formula  space group  system  functional  remark  result
tetragonal AlZn2CuS4  I-4  -  HSE06 hybrid DFT  -  heat of formation -1.0 eV/atom
SnGe7Si4  P1  -  MACE-MPA-0 (machine-learned potential)  -  volume 23 A^3/atom
hexagonal Co5Cr  P-62m  at the lattice parameters of CrIr5  r2SCAN meta-GGA  doubtful  magnetic moment per atom 2.2 μ_B/atom
tetragonal HgAu2GeTe4  I-42m  -  r2SCAN meta-GGA  -  electronic DOS in a window of about ±0.2 eV centered on the Fermi energy 0.106 states/eV per atom